the titanium nitride TiN (space group P6̄m2) (on the lattice of MoN) was studied in OFR2, where its calculated bandgap equals 0.00 eV. As measured, unstrained TiN (phase not stated) has a band gap of 0 eV (metallic, no gap).